| Formula | Space group | Theory | Result |
|---|---|---|---|
| RhNpO4 | I41md | r2SCAN+U | electrons per atom (filled shells, O 2p) 4.6; band centre from the valence band top (filled shells, O 2p) -3.89 eV |
| BaAg2 intermetallic | P6/mmm | DFT-r2SCAN | electrons per atom (filled shells, Ba 5p) 6.0; band centre from the Fermi level (filled shells, Ba 5p) -14.28 eV; electrons per atom (filled shells, Ag 4d) 9.9; band centre from the Fermi level (filled shells, Ag 4d) -4.96 eV |
| La2ThS5 | Pnma | DFT-r2SCAN | electrons per atom (filled shells, La 5d) 1.7; electrons per atom (filled shells, La 4f) 0.2; band centre from the valence band top (filled shells, La 4f) -1.54 eV; electrons per atom (filled shells, Th 6d) 2.3; electrons per atom (filled shells, Th 5f) 0.7; band centre from the valence band top (filled shells, Th 5f) -1.46 eV |
| ScMg2Zn6 intermetallic | P6/mmm | DFT-r2SCAN | electrons per atom (filled shells, Sc 3d) 2.3; band centre from the Fermi level (filled shells, Sc 3d) -1.86 eV; electrons per atom (filled shells, Zn 3d) 10; band centre from the Fermi level (filled shells, Zn 3d) -7.65 eV |
| Ba2AgAl3Ge4 | P-4m2 | DFT-r2SCAN | electrons per atom (filled shells, Ba 5p) 5.9; band centre from the Fermi level (filled shells, Ba 5p) -13.95 eV; electrons per atom (filled shells, Ag 4d) 9.8; band centre from the Fermi level (filled shells, Ag 4d) -5.07 eV; electrons per atom (filled shells, Al 3p) 2.1; band centre from the Fermi level (filled shells, Al 3p) -4.45 eV |
| TlSrPuCl6 | P-31c | r2SCAN+U | electrons per atom (filled shells, Cl 3p) 5.5; band centre from the valence band top (filled shells, Cl 3p) -2.68 eV |
| Sn2InPt2NiCe3 | Amm2 | DFT-r2SCAN | electrons per atom (filled shells, Ce 5d) 2.2; band centre from the Fermi level (filled shells, Ce 5d) -2.70 eV; electrons per atom (filled shells, Ce 4f) 1.2; band centre from the Fermi level (filled shells, Ce 4f) -0.29 eV; electrons per atom (filled shells, Ni 3d) 8.9; band centre from the Fermi level (filled shells, Ni 3d) -1.87 eV |
| NiPdZnGa intermetallic | F-43m | DFT-r2SCAN | electrons per atom (filled shells, Ni 3d) 9.0; band centre from the Fermi level (filled shells, Ni 3d) -1.76 eV; electrons per atom (filled shells, Pd 4d) 9.4; band centre from the Fermi level (filled shells, Pd 4d) -3.91 eV; electrons per atom (filled shells, Zn 3d) 10; band centre from the Fermi level (filled shells, Zn 3d) -7.70 eV |
| huntite-type CeFe3B4O12 | - | r2SCAN+U | electrons per atom (filled shells, Ce 5d) 1.1; band centre from the valence band top (filled shells, Ce 5d) -5.26 eV; electrons per atom (filled shells, Ce 4f) 1.2; band centre from the valence band top (filled shells, Ce 4f) -0.26 eV; electrons per atom (filled shells, Fe 3d) 5.6; band centre from the valence band top (filled shells, Fe 3d) -7.73 eV |
| Y2IrPtAl4 intermetallic | Amm2 | DFT-r2SCAN | electrons per atom (filled shells, Al 3p) 2.2; band centre from the Fermi level (filled shells, Al 3p) -3.05 eV |
| Li3Tl3CdI8 (lithium thallium cadmium iodide) | R-3m | r2SCAN+rVV10 | electrons per atom (filled shells, Tl 6s) 2.0; band centre from the valence band top (filled shells, Tl 6s) -4.36 eV; electrons per atom (filled shells, Tl 6p) 1.0; electrons per atom (filled shells, Cd 4d) 10; band centre from the valence band top (filled shells, Cd 4d) -8.28 eV; electrons per atom (filled shells, I 5p) 5.5 |
| ErPdPb intermetallic | P-62m | DFT-r2SCAN | electrons per atom (filled shells, Er 5d) 2.0; band centre from the Fermi level (filled shells, Er 5d) -2.53 eV; electrons per atom (filled shells, Pd 4d) 9.3; band centre from the Fermi level (filled shells, Pd 4d) -3.52 eV; electrons per atom (filled shells, Pb 6s) 1.5; band centre from the Fermi level (filled shells, Pb 6s) -9.27 eV |
| FrRbO4 | C2/m | DFT-r2SCAN | electrons per atom (filled shells, Rb 4p) 6.0; band centre from the valence band top (filled shells, Rb 4p) -10.79 eV; electrons per atom (filled shells, O 2p) 4.3; band centre from the valence band top (filled shells, O 2p) -4.54 eV |
| SnIrS (tin iridium sulfide) | P2_1/c | DFT-r2SCAN | electrons per atom (filled shells, Sn 5s) 1.5; band centre from the valence band top (filled shells, Sn 5s) -7.64 eV; electrons per atom (filled shells, Sn 5p) 2.3; band centre from the valence band top (filled shells, Sn 5p) -3.87 eV; electrons per atom (filled shells, Ir 5d) 8.0; band centre from the valence band top (filled shells, Ir 5d) -2.97 eV |
| C3H10HgI3N | P2_1/c | r2SCAN+rVV10 | electrons per atom (filled shells, C 2p) 3.1; band centre from the valence band top (filled shells, C 2p) -5.40 eV; electrons per atom (filled shells, I 5p) 5.5; band centre from the valence band top (filled shells, I 5p) -0.89 eV |
| In4GaBi intermetallic | P4/mmm | DFT-r2SCAN | electrons per atom (filled shells, Ga 4p) 1.7; band centre from the Fermi level (filled shells, Ga 4p) -3.53 eV; electrons per atom (filled shells, Bi 6s) 1.8; band centre from the Fermi level (filled shells, Bi 6s) -10.65 eV; electrons per atom (filled shells, Bi 6p) 3.0; band centre from the Fermi level (filled shells, Bi 6p) -2.77 eV |